Computed values

formula & space group & case & method & energy of substitution [eV] \\
\hline
ZnAl3 & C2/m, No. 12 & In at the Zn position (In_Zn), 1 out of 9 & HSE & 0.43 \\